DFT results

compound  symmetry  theory  result
GdIrBr6  C2  r2SCAN+rVV10  exfoliation energy per unit area 12.9 meV/Å²; layer exfoliation energy (ΔE_exf) 61 meV per atom; ionization potential (IP) of the isolated layer 6.57 eV
monoclinic MgMnBr₄  P2/m  r2SCAN+U+rVV10  exfoliation energy per unit area 12.1 meV/Å²; layer exfoliation energy (ΔE_exf) 52 meV per atom; ionization potential (IP) of the isolated layer 6.95 eV; electron affinity of an isolated layer 3.12 eV; monolayer thickness between outermost atomic centers 3.03 Å
rhombohedral Gd₂SBr₂  R3̄m  r2SCAN+rVV10  exfoliation energy per unit area 14.5 meV/Å²; layer exfoliation energy (ΔE_exf) 40 meV per atom; Fermi-level DOS of the isolated layer 0.22 per eV per atom; energy overlap between the valence and conduction bands of a single layer 0.20 eV; monolayer WF 3.94 eV
orthorhombic C₄H₄CuN₃O₃  Pnma  r2SCAN+rVV10  exfoliation energy per unit area 21.2 meV/Å²; layer exfoliation energy (ΔE_exf) 37 meV per atom; ionization potential (IP) of the isolated layer 5.16 eV; electron affinity of an isolated layer 3.84 eV
monoclinic Nb₂MoS₆  C2/m  r2SCAN+rVV10  exfoliation energy per unit area 22.9 meV/Å²; layer exfoliation energy (ΔE_exf) 74 meV per atom; exfoliation energy relative to a lower-energy bulk stacking 24.8 meV/Å²; Fermi-level DOS of the isolated layer 0.25 per eV per atom; energy overlap between the valence and conduction bands of a single layer 0.16 eV
Sr2CaI6  C2/m  r2SCAN+rVV10  exfoliation energy per unit area 9.4 meV/Å²; layer exfoliation energy (ΔE_exf) 59 meV per atom; ionization potential (IP) of the isolated layer 7.15 eV
monoclinic P₂S₃  P2₁/c  r2SCAN+rVV10  exfoliation energy per unit area 15.9 meV/Å²; layer exfoliation energy (ΔE_exf) 75 meV per atom; ionization potential (IP) of the isolated layer 6.31 eV; electron affinity of an isolated layer 3.58 eV
SiP  R3m  r2SCAN+rVV10  exfoliation energy per unit area 16.9 meV/Å²; layer exfoliation energy (ΔE_exf) 45 meV per atom; ionization potential (IP) of the isolated layer 6.20 eV; electron affinity of an isolated layer 4.53 eV